Simulation summary

silicon carbide (F$\bar{4}$3m), Ti_Si at the C core of the 30° Shockley partial dislocation, Burgers vector 1/6⟨112⟩, line along ⟨110⟩, glide plane (111), core structure: glide set, with its core atoms paired along the line, one defect per 12.3 Å of line; HSE06 on r2SCAN geometries (remark: the same calculation in r2SCAN missed its lab check in Si); E$_b$ to the dislocation (E$_b$ > 0 attractive), E$_F$ − E$_{VBM}$ = 0.53 eV 0.75 eV; E$_b$ to the dislocation (E$_b$ > 0 attractive), E$_F$ − E$_{VBM}$ = 2.23 eV 0.75 eV
gaseous SiCl3(NCO), name: trichloro(isocyanato)silane; binary-encounter-Bethe (BEB) theory on G0W0 levels//ωB97X-D3(BJ) (remark: not checked against measurements); electron-impact total ionization cross section (TICS) at 12 eV 0.00774 Å²; electron-impact total ionization cross section (TICS) at 15 eV 1.41 Å²; electron-impact total ionization cross section (TICS) at 20 eV 5.06 Å²; electron-impact total ionization cross section (TICS) at 30 eV 10.5 Å²; electron-impact total ionization cross section (TICS) at 50 eV 15.3 Å²; electron-impact total ionization cross section (TICS) at 70 eV 16.4 Å²
cubic yttrium oxide (Ia$\bar{3}$), yttrium-site vacancy, Y site with O coordination number 6 and average bond distance 2.28 Å, supercell moment 1 μB for charge -2, 0 μB for charge -3; DD-r2SCAN (remark: one charge is never the lowest (negative U); such values missed their lab check); emission bandwidth at 0 K for electron capture by a center of charge -2 0.58 eV
W(110) whose terrace holds 0.9 F atoms per nm², etch step *WOF2 + *F → WOF3(g) (the W is an adatom, and takes F from the terrace), simulation cell with a 1.13 nm² cross-section parallel to the surface; r2SCAN+rVV10 (remark: not checked against measurements; the saddle may be that of another motion); forward activation energy 0.78 eV; reverse barrier height referenced to the adsorbed products 0.41 eV
a-In-Zn-O (cation ratio In:Zn = 1:5), Zn atom (bonded to 4 O; to 5 O without the defect; 3.91 Å from the defect) at an O vacancy (charge +2; the missing O was bonded to 4 Zn; nearest metals Zn at 2.0 Å, Zn at 2.1 Å, Zn at 2.3 Å, Zn at 2.5 Å and Zn at 3.3 Å); LAK on r2SCAN geometries (remark: such values missed their lab check; a learned potential made the glass; includes a lasting rearrangement of the glass); electric quadrupole interaction constant C_Q(⁶⁷Zn) 21.8 MHz
interstitial H near the interface of GeO2 on Ge(111), 2.9 Å into the Ge from interface 1, bonded to 1 Ge at charge +1, bonded to 1 Ge at charge -1; TASK (remark: one site in one model; a metastable level in HSE06; its depth differs with its charge; the same calculation in HSE06 missed its lab check); ε(+1/-1) − E$_{VBM}$, Ge 0.08 eV
Co(CO)$_3$(NO)* → Co(CO)$_2$(NO)* + CO* on Co/Si-terminated CoSi(100) with 13.7 Si/nm² preadsorbed, 1.17 nm² of surface per periodic cell; rev-vdW-DF2 (remark: this method missed its lab check on clean surfaces' barriers); transition-state level on the energy profile, with the gas-phase reactant as zero -1.17 eV
O vacancy filled by one H in amorphous In$_2$O$_3$ (150-atom simulation cells), q = +1, H–In = 1.88 and 2.15 Å, nearest O at 2.62 Å from H; DFT-r2SCAN (remark: a learned potential made the glass; this method's wavenumbers just missed their lab check); highest harmonic vibrational frequency of H 1237 cm-1; net Bader charge of H -0.44 e
heavily doped ZnTe (F-43m) with 1.56% substitution of Te by I ([I] = 2.8×10²⁰ cm⁻³), regular array of uncharged dopant atoms, r2SCAN+rVV10-optimized cell of the undoped host, spin-orbit effects omitted; LAK on r2SCAN geometries (remark: not checked against measurements); number of conduction-band electrons per donor 1
zircon-type hafnium silicate, hydrogen at an interstitial site neighboring antisite silicon on the hafnium sublattice, charge +2, spin 1/2, about C1 symmetry, nucleus: O with 1 Si at 1.67 Å and 1 Hf at 2.15 Å, with the most spin; DD-PBE0 on HSE06 geometries; ¹⁷O A$_{iso}$ -49.9 MHz; ¹⁷O dipolar hyperfine coupling T (A∥ = a$_{iso}$ + 2T) -119 MHz; ¹⁷O C$_Q$ -13.0 MHz; Voronoi spin population of the atom 0.765 electrons
F2 adsorbed on bare GaAs(110), coverage 0.74 per nm², reacted: split into F (on As) and F (on Ga), 1 F-F bond opened; HSE06-D3//r2SCAN+rVV10 (remark: the same calculation in r2SCAN+rVV10 missed its lab check); energy change on reactive adsorption of the gas-phase molecule (negative if exothermic) -6.10 eV
SiHCl$_2$ adsorbed on the Si-terminated Mo$_3$Si(110) surface pre-covered by 17.7 Mo nm⁻², 1.35 nm² of surface per periodic cell; optB88-vdW//rev-vdW-DF2 (remark: the same calculation in rev-vdW-DF2 missed its lab check on clean surfaces; an adsorbed state may be short-lived); ΔE$_f$ (vs. HCl(g), SiH$_4$(g), H$_2$(g)) -4.33 eV; adsorption energy relative to that on the clean surface (positive = destabilized) -1.49 eV
α-alumina (R$\bar{3}$c), hafnium substituting for aluminum neighboring carbon substituting for oxygen, charge -1, atom: Hf with 1 C at 1.97 Å and 5 O at 1.99 to 2.18 Å, part of the defect; PBEsol ΔSCF on r2SCAN geometries (remark: such values missed their lab check, which had only other elements; the frozen core may make Hf's shifts 10 to 20% too large); Hf 4f core-level shift with respect to Hf_Al in the +1 charge state -2.80 eV
metathesis reaction RhCl3 + SiH2Cl2 → RhHCl2 + SiHCl3 in the gas phase; transition-state theory with Eckart tunneling on r2SCAN-D4//ωB97X-D3(BJ) (remark: not checked against measurements; in ωB97M-V at 300 °C it's limited by collisions, so only an upper bound; a ground state's spin is unsure; needs a change of spin, so may be far slower; overstated, as the saddle lies below the reactants; a second search found a slower path, over a saddle); log10 of the high-pressure-limit rate constant (cm³ molecule⁻¹ s⁻¹) for the singlet pathway at 100 °C -9.6; log10 of the high-pressure-limit rate constant (cm³ molecule⁻¹ s⁻¹) for the singlet pathway at 200 °C -9.5; log10 of the high-pressure-limit rate constant (cm³ molecule⁻¹ s⁻¹) for the singlet pathway at 300 °C -9.5; log10 of the high-pressure-limit rate constant (cm³ molecule⁻¹ s⁻¹) for the singlet pathway at 400 °C -9.5
outward N diffusion at the Mo/Si-terminated (110) facet of tetragonal MoSi$_2$, initial state: most stable site 2.15–4.3 Å deep, final state: most stable subsurface site down to 2.15 Å, moving atom: the most weakly adsorbed of 5 N per cell (9.3 nm⁻²), others remain adsorbed; rev-vdW-DF2 + harmonic transition-state theory (remark: not checked against measurements; the layer reconstructs the surface, and other reconstructions may be lower); log₁₀[k(200 °C)/s⁻¹] 3.5; log₁₀[k(300 °C)/s⁻¹] 5.2; log₁₀[k(400 °C)/s⁻¹] 6.4
gas-phase reaction of Pt(CH$_3$)$_2$(COD) and TiCl$_4$ yielding Pt(CH$_3$)(COD)Cl and Ti(CH$_3$)Cl$_3$, cod: 1,5-cyclooctadiene; PBE0-D3(BJ)//ωB97X-D3(BJ) (remark: not checked against measurements); enthalpy of the singlet transition state relative to the separated reactants at 298 K 55.2 kJ/mol
HZO (Pc), fluorine substituting for oxygen, on the O sublattice with 1 Hf and 2 Zr neighbours, average bond length 2.11 Å, total magnetization 1 μB for q = 0 and 0 μB for q = -1; HISS (remark: from an extrapolated curve; such values missed their lab check); reorganization energy in charge state -1, from the optimized geometry of charge state 0 1.12 eV; mean number of phonons emitted (Huang–Rhys factor) on relaxing in charge state -1 from the charge 0 geometry 33
Si$_4$O$_5$N$_2$ in non-crystalline form, reaction Si-O + H2 → Si-H + H-O of one molecule with one Si-O bond, one site chosen for a low TS energy: bond length 1.69 Å, Si under attack bound to 3 N and 1 O, departing O bound to 2 Si, ∠Si–O–Si = 94°; transition-state theory on r2SCAN+rVV10 (remark: not checked against measurements; a learned potential made the glass; other bonds change too; no tunnelling or back reaction); pre-exponential factor including the ZPE term at 25 °C (log10 of the value in s⁻¹) 10.8; log10 of the rate constant in s⁻¹ from the pre-reaction complex at 400 °C -1.0; log10(r/s⁻¹) for the per-bond rate r at 400 °C and an equilibrium gas pressure of 1 bar -5.6; pre-exponential factor including the ZPE term at 400 °C (log10 of the value in s⁻¹) 11.0; log10 of the rate constant in s⁻¹ from the pre-reaction complex at 900 °C 4.1; log10(r/s⁻¹) for the per-bond rate r at 900 °C and an equilibrium gas pressure of 1 bar -0.4
tetragonal (P4mm) PbZr$_{0.5}$Ti$_{0.5}$O$_3$(001) sandwiched between short-circuited Pd(001) electrodes, 16 cation planes thick, ending in (Zr,Ti)O2 below and PbO above, ordered alloy, fcc Pd strained to fit the film, single domain, at the bottom electrode; RPBE on r2SCAN+rVV10 geometries (remark: the same calculation in r2SCAN+rVV10 missed its lab check; sensitive to the k-mesh; sensitive to spin; an interface reacted; includes any change in the interface's bonding); change in electron Schottky barrier height on polarization reversal (P away from minus toward the electrode) 1.19 eV
CuAl2 (I4/mcm), free-standing 1.1 nm thick (100) film, 11 atomic layers, both faces Al-terminated and cut 1.09 Å above the next Al layer, with 3.5 F atoms/nm² adsorbed in an ordered layer on the top face; RPBE on rescaled r2SCAN geometries (remark: partly reconstructed from the ideal cut); DOS at E$_F$ per conductor atom 0.363 states/(eV atom)
Si–Si oxidation reaction between the HO$_2$⁻ anion and the Si(SiH$_3$)(OH)$_2$–SiH$_3$ molecular cluster model of silicon in water, extra explicit H2O: 2, etchant: 1 mol/L, reaction type: multistep oxidation; LC-ωPBE-D3(BJ)/SMD//B3LYP-D4 (remark: this method missed its lab check; the change with temperature is unreliable); per-bond log10 TST rate (rate in s⁻¹) for 1 M etchant at T = 80 °C 5.8
aluminum (Fm$\bar{3}$m), random substitution of aluminum by arsenic, 12.0 for every 100 atomic sites of the perfect crystal; r2SCAN on PBEsol geometries; electronic density of states at the Fermi energy, N(E$_F$) 0.38 states/(eV atom)
MgZnO2 (Pmc21) with Ce on 12.5% of the Mg sites (2.6×10²¹ cm⁻³), ordered alloy, periodic array of neutral dopants, at the undoped r2SCAN lattice, no spin-orbit coupling; LAK on r2SCAN geometries (remark: the same calculation in HSE06 missed its lab check; the Fermi level is uncertain); Fermi level relative to the valence band maximum 4.351 eV; energy upshift ΔE of the fundamental absorption edge 1.522 eV
CH$_2$ adsorbed on the CH$_3$-precovered (7.9 nm⁻²), Al/Rh-terminated RhAl(110) surface, 1.01 nm² of surface per periodic cell; r2SCAN+rVV10//rev-vdW-DF2 (remark: the same calculation in rev-vdW-DF2 missed its lab check on clean surfaces); reaction energy of formation from gaseous CH$_4$ and gaseous H$_2$ 1.72 eV; adsorption energy relative to that on the clean surface (positive = destabilized) 0.38 eV
isolated Mn adatom on Ir(111) under 3% biaxial compressive strain; transition-state theory on PBEsol with r2SCAN+rVV10's prefactor (remark: not checked against measurements); single-path hopping rate in the most favourable direction at 25 °C 3.1e+09 s⁻¹; single-path hopping rate in the most favourable direction at 100 °C 1.2e+10 s⁻¹; single-path hopping rate in the most favourable direction at 250 °C 5.3e+10 s⁻¹
CH$_2$NH$_2$ on the (111) surface of platinum; optB88-vdW//rev-vdW-DF2 (remark: the same calculation in rev-vdW-DF2 missed its lab check); ΔE$_f$ (vs. CH$_4$(g), NH$_3$(g), H$_2$(g)) 0.02 eV
amorphous In-Ga-Zn oxide (In:Ga:Zn = 1:1:4), O atom (bonded to 1 In, 1 Ga and 2 Zn; 2.78 Å from the defect) at an O vacancy holding one H (charge -1; as H on metal; the missing O was bonded to 1 In and 2 Zn; nearest metals Zn at 1.6 Å, Zn at 1.8 Å, In at 1.8 Å, In at 2.8 Å and Zn at 2.8 Å); DFT-r2SCAN (remark: not checked against measurements; a learned potential made the glass; metals trap two of the electrons, and in HSE06 such forms are almost never as stable as charge +1; without the cell's charged background, about 0.2 eV higher per unit of positive charge; with the core hole its sign may differ); initial-state ΔBE(O 1s) vs. the O mean in the defect-free film 0.26 eV; O 1s BE shift (initial state only, same atom, defective minus pristine) -0.20 eV
clean Mo(110), band of the up-and-down vibration of H bonded to three Mo (mixed with the in-plane vibration of H bonded to three Mo; one mode per cell) at the reacting site after the step SiH4 → SiH3* + H*, cell covering 1.1 square nanometres; DFT-PBEsol (remark: such values missed their lab check in r2SCAN+rVV10; the product may have lower forms); vibrational frequency in the harmonic approximation 1226 cm-1
zirconium nitride (Fm$\bar{3}$m), random substitution of zirconium by titanium, defect-to-lattice-site ratio 2.9:100, corresponding to 6% of the zirconium positions; DFT-PBEsol; root-mean-square displacement of atoms from their ideal lattice positions 0.03 Å; maximum principal strain across cells, referenced to the volume-matched perfect crystal, with an uncertainty of up to 2 percentage points 0.3 %
Al$_3$Ru$_2$ (I4/mmm), iron diffusion via vacancies, on the Ru sublattice, in a pair with one Ru vacancy; DFT-r2SCAN (remark: this method missed its lab check; an upper bound); activation energy for diffusion with a frozen-in vacancy concentration 3.11 eV
hydroxylated wurtzite ZnO(0001) surface with 5.6 OH per nm² in bridge sites, surface Zn atom (bonded to H and 3 O; 1.4 Å below the adsorbate-free surface's top heavy atom) beside reacted B2H6 (rearranged), coverage = 0.92/nm2; PBEsol ΔSCF on r2SCAN+rVV10 geometries (remark: its lab check passed, but had no case like this; the slab has an unscreened polarization field; the slab's own field lowers the top's lines by roughly 0.2 eV against the substrate's; its calibration, in a metal, may not carry over; other products may be lower); Zn 2p3/2 core-level binding energy (CLBE, from the surface's pre-adsorption vacuum level, aligned to one measured peak) 1024.46 eV
formation of H$_2$SO$_4$ and Si(OH)$_3$(OGeH$_3$) from S(O)$_2$(OH)(OOH) and Si(OH)$_3$(GeH$_3$) in aqueous solution, purely implicit solvation in pure water, undissociated molecules at 1 M; PBE0-D3(BJ)/SMD//B3LYP-D4 (remark: checked against only a few measurements); reaction free energy at 25 °C -470.9 kJ/mol